Computed values

rVV10 gives CrCo2Ir2ZnGa2 (space group P4mm) a magnetic moment of 0.35 μB/atom.